First-principles data

Within rev-vdW-DF2//r²SCAN+rVV10, the reaction [C6H5N]H* + CoCp(CO)2 → [C6H5N]Co(CO)2* + CpH (CoCp(CO)2 = dicarbonyl(cyclopentadienyl)cobalt) at a full inhibitor layer of aniline (bound by aniline → C6H6N* + ½ H2; 2.0 per nm²), less one molecule per cell, on clean Co(0001) surface (1.47 nm² supercell) (remark: not checked against measurements; other bonds change too) is found to have an apparent barrier (transition state vs. separated reactants) of -1.44 eV, an activation energy from the adsorbed state of 1.28 eV and a ΔE, separated reactants → adsorbed products of -2.32 eV. Bis(cyclopentadienyl)dihydridomolybdenum adsorbed on amorphous HfO2 film surface with an areal OH density of 6.7/nm² (1.19 nm² supercell) was studied in transition-state theory on rev-vdW-DF2//r²SCAN+rVV10 (remark: not checked against measurements; one patch of a glass that a learned potential made), where its molecular desorption activation energy from the local Arrhenius slope at 250 °C equals 0.99 eV, its log10 of the first-order rate constant for molecular desorption in s⁻¹ at 150 °C equals 5.7, its log10 of the first-order rate constant for molecular desorption in s⁻¹ at 250 °C equals 8.0, its log10 of the first-order rate constant for molecular desorption in s⁻¹ at 350 °C equals 9.5 and its log10 of the first-order rate constant for molecular desorption in s⁻¹ at 450 °C equals 10.5. Within transition-state theory on optB88-vdW//r²SCAN+rVV10, the reaction HfCl4 → HfCl3* + Cl* at a full inhibitor layer of acetone (bound by acetone → C3H5O* + ½ H2; 4.4 per nm²), less one molecule per cell, on clean Ru(0001) surface (10 Pa gas pressure, 1.57 nm² cell) (remark: not checked against measurements; from a constrained structure, not a true saddle; the inhibitors move aside, over an unknown barrier; the product can fall back, so it assumes a further step that takes 1 s; with estimated vibrations) is found to have a log10 of the net turnover frequency in s⁻¹ at 150 °C, neglecting competing reactions of -0.5, a log10 of the net turnover frequency in s⁻¹ at 250 °C, neglecting competing reactions of -0.8 and a log10 of the net turnover frequency in s⁻¹ at 350 °C, neglecting competing reactions of -2.7. Within transition-state theory on rev-vdW-DF2//r²SCAN+rVV10, the reaction C5H15N2Si* → CH3* + C4H12N2Si* at a full inhibitor layer of tris(dimethylamino)(methyl)silane (bound by SiMe(NMe2)3 → SiC5H15N2* + C2H6N*; 1.3 per nm²) on clean W(110) surface (1.48 nm² supercell) (remark: r2SCAN+rVV10 missed its lab check on layers' densities and losses; a higher saddle may lie on the way; faster ways of decomposing weren't searched; the product can fall back, so it assumes a further step that takes 1 s; the products may lie far above their lowest places; with estimated vibrations) is found to have a log10 of the net turnover frequency in s⁻¹ at 150 °C, neglecting competing reactions of -12.2, a log10 of the net turnover frequency in s⁻¹ at 250 °C, neglecting competing reactions of -10.0, a log10 of the net turnover frequency in s⁻¹ at 350 °C, neglecting competing reactions of -8.5 and a log10 of the net turnover frequency in s⁻¹ at 450 °C, neglecting competing reactions of -7.4. The reaction Ru(cymene)(chd) → Ru(cymene)* + chd* (Ru(cymene)(chd) = (1,3-cyclohexadiene)(p-cymene)ruthenium) at a full inhibitor layer of bis(dimethylamino)dimethylsilane (bound by SiMe2(NMe2)2 → SiC4H12N* + C2H6N*; 1.1 per nm²), less one molecule per cell, on clean (100)-oriented TiN surface (10 Pa gas pressure, 1.78 nm² cell) was studied in transition-state theory on r²SCAN+rVV10 (remark: not checked against measurements; with estimated vibrations), where its Arrhenius activation energy for reaction from the adsorbed state (250 °C) equals 1.21 eV, its log10(ν / s⁻¹) of the reaction out of the adsorbed state at 250 °C equals 12.6, its log10 k_fwd (k_fwd in s⁻¹, adsorbed reactant) at 250 °C equals 0.9, its log10 of the reverse rate constant in s⁻¹ at 250 °C equals -6.7 and its log10 of the reactive sticking coefficient at 250 °C equals -6.0. The reaction [C5H4N]* + Ru(PhEt)(Et-chd) → [C5H4N]Ru(PhEt)* + Et-chd (Ru(PhEt)(Et-chd) = (1-ethyl-1,4-cyclohexadiene)(ethylbenzene)ruthenium) at a full inhibitor layer of pyridine (bound by pyridine → C5H4N* + ½ H2; 4.7 per nm²), less one molecule per cell, on clean Cu(111) surface (1.48 nm² supercell) was studied in optB88-vdW//r²SCAN+rVV10 (remark: not checked against measurements; from a constrained structure, not a true saddle), where its apparent barrier (transition state vs. separated reactants) equals 1.67 eV and its activation energy from the adsorbed state equals 2.83 eV. Within transition-state theory on HSE06-D3(BJ)//r²SCAN+rVV10, the reaction MoCl5 → MoCl4* + Cl* at a full inhibitor layer of trimethoxy(propyl)silane (bound by Si(nPr)(OMe)3 + H* → SiC5H13O2* + CH4O; 1.6 per nm²) on amorphous Ta2O5 film surface with an areal OH density of 4.7/nm² (10 Pa gas pressure, 1.27 nm² cell) (remark: not checked against measurements; from a constrained structure, not a true saddle; in the adsorbed product the ligand only bridges to the surface; no saddle was found; one patch of a glass that a learned potential made; the product can fall back, so it assumes a further step that takes 1 s; the slab has a lower form; with estimated vibrations) is found to have a log10 of the net turnover frequency in s⁻¹ at 250 °C, neglecting competing reactions of -2.1, a log10 of the net turnover frequency in s⁻¹ at 400 °C, neglecting competing reactions of -4.6 and a log10 of the net turnover frequency in s⁻¹ at 550 °C, neglecting competing reactions of -6.2. Bis(ethylcyclopentadienyl)ruthenium adsorbed on a full inhibitor layer of phenol (bound by phenol + OH* → C6H5O* + H2O; 4.1 per nm²) on amorphous SiO2 film surface with an areal OH density of 4.1/nm² (10 Pa gas pressure, 1.45 nm² cell) was studied in transition-state theory on r²SCAN+rVV10 (remark: not checked against measurements; one patch of a glass that a learned potential made; the slab has a lower form; with estimated vibrations), where its common logarithm of the fraction of sites occupied by the intact molecule at equilibrium at 250 °C, disregarding reactions equals -6.4. Within rev-vdW-DF2//r²SCAN+rVV10, the reaction MoO2Cl2 → MoOCl2* + O* on clean (010) surface of orthorhombic NiSi (Pnma, b < a and b < c) (1.13 nm² supercell) (remark: not checked against measurements; other bonds change too; the slab has a lower form) is found to have a ΔE, separated reactants → adsorbed products of -2.05 eV. Within rev-vdW-DF2//r²SCAN+rVV10, the reaction MoCl5 → MoCl4* + Cl* at a full inhibitor layer of bis(dimethylamino)dimethylsilane (bound by SiMe2(NMe2)2 → SiC4H12N* + C2H6N*; 1.3 per nm²) on bare cubic TaN(100), distorted (1.54 nm² cell) (remark: not checked against measurements; its electronic state is in doubt; the ideal slab's distortion is peculiar to this cell) is found to have an apparent barrier (transition state vs. separated reactants) of -4.01 eV, an activation energy from the adsorbed state of 1.30 eV, an inhibitor-induced shift in transition-state energy (inhibited minus uninhibited surface, each at its best site) of 2.58 eV and a ΔE, separated reactants → adsorbed products of -4.65 eV. H2 adsorbed on hydroxylated monoclinic ZrO2(-111), with 4.5 bridging OH per nm², carrying the product of O-H* + RuCpEt(CO)2 → O-RuEt(CO)2* + CpH (1.33 nm² cell) was studied in transition-state theory on ωB97M-V//r²SCAN+rVV10 (remark: not checked against measurements; the reference surface relaxed to a lower form), where its molecular desorption activation energy from the local Arrhenius slope at 250 °C equals 0.00 eV, its log10 of the first-order rate constant for molecular desorption in s⁻¹ at 150 °C equals 12.5, its log10 of the first-order rate constant for molecular desorption in s⁻¹ at 250 °C equals 12.5, its log10 of the first-order rate constant for molecular desorption in s⁻¹ at 350 °C equals 12.5 and its log10 of the first-order rate constant for molecular desorption in s⁻¹ at 450 °C equals 12.5. Within r²SCAN+rVV10, the reaction Ge-H* + MoCl5 → Ge-MoCl4* + HCl on Ge(100)-(2×1) with H-Ge-Ge-H surface dimers (one H per dimer atom) (1.28 nm² supercell) (remark: this method missed its lab check on barriers; an electron probably moves on adsorption) is found to have an activation energy from the adsorbed state of 0.57 eV. Bis(acetylacetonato)dicarbonylruthenium adsorbed on model of the native oxide film on cobalt, wurtzite CoO(0001) with bridging OH at a surface density of 5.7 nm⁻² (1.40 nm² supercell) was studied in HSE06-D3(BJ)//r²SCAN+rVV10 (remark: not checked against measurements; a lower, reacted state exists), where its non-dissociative adsorption energy (negative if bound) equals -1.03 eV. Bis(cyclopentadienyl)cobalt adsorbed on Ru(0001) surface covered by disordered RuO2 with 3.8 OH/nm² (Ru native-oxide model) (1.57 nm² supercell) was studied in transition-state theory on rev-vdW-DF2//r²SCAN+rVV10 (remark: not checked against measurements; crowded by its periodic images; its electronic state is in doubt; one patch of a glass that a learned potential made; the adsorbed molecule is an ion), where its molecular desorption activation energy from the local Arrhenius slope at 250 °C equals 1.98 eV, its log10 of the first-order rate constant for molecular desorption in s⁻¹ at 150 °C equals -4.7, its log10 of the first-order rate constant for molecular desorption in s⁻¹ at 250 °C equals -0.2, its log10 of the first-order rate constant for molecular desorption in s⁻¹ at 350 °C equals 2.8 and its log10 of the first-order rate constant for molecular desorption in s⁻¹ at 450 °C equals 5.0. The reaction O-H* + MoO2Cl2 → O-MoO2Cl* + HCl at a full inhibitor layer of pyridine (bound by pyridine → C5H4N* + H*; 2.0 per nm²), less one molecule per cell, on amorphous MoO3 surface bearing 4.1 OH groups per square nanometer, a model of the native oxide on Mo metal (1.46 nm² supercell) was studied in HSE06-D3(BJ)//r²SCAN+rVV10 (remark: not checked against measurements; a lower path may exist; from a constrained structure, not a true saddle; one patch of a glass that a learned potential made; the constraint may raise the top), where its apparent barrier (transition state vs. separated reactants) equals 0.26 eV and its inhibitor-induced shift in transition-state energy (inhibited minus uninhibited surface, each at its best site) equals 0.01 eV. Within transition-state theory on r²SCAN+rVV10, the reaction MoH(C5H5)2* + H2 → MoH2(C5H5)* + CpH on β-Si3N4(0001) with 6.0 OH and 6.0 NH per nm², carrying the product of O-H* + MoCp2H2 → O-MoH(C5H5)2* + H2 (10 Pa gas pressure, 1.50 nm² cell) (remark: not checked against measurements; the slab has a lower form; with estimated vibrations) is found to have a log10 of the net turnover frequency in s⁻¹ at 150 °C, neglecting competing reactions of -22.0, a log10 of the net turnover frequency in s⁻¹ at 250 °C, neglecting competing reactions of -17.4, a log10 of the net turnover frequency in s⁻¹ at 350 °C, neglecting competing reactions of -14.2 and a log10 of the net turnover frequency in s⁻¹ at 450 °C, neglecting competing reactions of -11.9. Within optB88-vdW//r²SCAN+rVV10, the reaction Ru(C6H6)(chd·H)* + H2 → Ru(chd·H)(H2)* + C6H6 (with the co-reactant's H-H bond parted) on Si(100)-(2×1), with one H on each dimer atom, carrying the product of Si-H* + Ru(C6H6)(chd) → Si-Ru(C6H6)(chd·H)* (1.18 nm² supercell) (remark: not checked against measurements) is found to have a reaction energy between isolated reactants and isolated products of -0.08 eV. Within transition-state theory on ωB97M-V//r²SCAN+rVV10, the reaction O-H* + Hf(NMe2)4 → O-Hf(NMe2)3* + HNMe2 (Hf(NMe2)4 = tetrakis(dimethylamido)hafnium) at a full inhibitor layer of (dimethylamino)trimethylsilane (bound by SiMe3(NMe2) + H* → SiC3H9* + C2H7N; 2.5 per nm²), less one molecule per cell, on amorphous Si2N2O with 1.7 NH2, 3.4 OH and 3.4 NH per nm² (1.18 nm² cell, gas at 10 Pa) (remark: not checked against measurements; its edge-sharing tetrahedra may be unusually reactive; one patch of a glass that a learned potential made; the slab has a lower form; with estimated vibrations) is found to have a log10 of the net turnover frequency in s⁻¹ at 150 °C, neglecting competing reactions of -1.7, a log10 of the net turnover frequency in s⁻¹ at 250 °C, neglecting competing reactions of -2.7 and a log10 of the net turnover frequency in s⁻¹ at 350 °C, neglecting competing reactions of -3.3. The reaction Mo(PhEt)* + H2 → MoH(PhEt)* + H* (with that H on an atom that held the fragment) on amorphous WO3 with 4.1 OH per nm² (a model of tungsten's native oxide), carrying the product of Mo(PhEt)2 → Mo(PhEt)* + PhEt (1.46 nm² supercell) was studied in optB88-vdW//r²SCAN+rVV10 (remark: not checked against measurements; one patch of a glass that a learned potential made; the path runs on past a lower product; the precursor's own reaction is doubtful), where its ΔE, separated reactants → adsorbed products equals 0.12 eV. Within transition-state theory on optB88-vdW//r²SCAN+rVV10, the reaction O-H* + MoF6 → O-MoF5* + HF (with that O pulled off the surface in the product's settled form) on amorphous InGaZnO4 film surface with an areal OH density of 6.9/nm² (10 Pa gas pressure, 1.16 nm² cell) (remark: r2SCAN+rVV10 missed its lab check on sticking probabilities; a lower, reacted state exists; includes a rearrangement of the surface; one patch of a glass that a learned potential made; other bonds change too; the slab has a lower form; with estimated vibrations) is found to have an Arrhenius activation energy for reaction from the adsorbed state (250 °C) of 0.94 eV and a log10 k_fwd (k_fwd in s⁻¹, adsorbed reactant) at 250 °C of 4.4. Within transition-state theory on rev-vdW-DF2//r²SCAN+rVV10, the reaction HfCp(NMe2)3 → Hf(C5H5)(NMe2)2* + NMe2* (HfCp(NMe2)3 = (cyclopentadienyl)tris(dimethylamido)hafnium) on Mo(110), with half a layer of O in threefold hollows (2×1) (1.12 nm² cell, gas at 10 Pa) (remark: this method missed its lab check on sticking probabilities; a higher saddle may lie on the way; crowded by its periodic images; the product can fall back, so it assumes a further step that takes 1 s) is found to have a log10 of the net turnover frequency in s⁻¹ at 150 °C, neglecting competing reactions of 4.1. Within HSE06-D3(BJ)//r²SCAN+rVV10, tetrakis(dimethylamido)hafnium adsorbed on a full inhibitor layer of (dimethylamino)trimethylsilane (bound by SiMe3(NMe2) + H* → SiC3H9* + C2H7N; 2.3 per nm²) on hydroxylated rutile-type SnO2(110) with 4.7 μ1-OH and 4.7 μ2-OH per nm² (1.29 nm² supercell) (remark: not checked against measurements; sensitive to the slab's thickness) is found to have a non-dissociative adsorption energy (negative if bound) of -0.62 eV.